SiO2(101) (α-cristobalite, 4.9 single silanols/nm²), band of the scissor of CH2 bonded to two C (one mode per cell) at the reacting site after the step O-H* + Ru(EtCp)(dmpd) → O-Ru(EtCp)* + Hdmpd (dmpd = 2,4-dimethylpentadienyl), 1.6 nm² cell by r²SCAN+rVV10 (remark: the product may have lower forms) => band composition (share of the assigned motion) 73 %